Mn5Fe5Ga2 (space group C2/m) was studied in r²SCAN, where its net moment equals 1.86 μB per atom.
Within r2SCAN+rVV10, Cs2Mn3S4 (space group Ibam) is found to have a net moment of 0.00 μB per atom.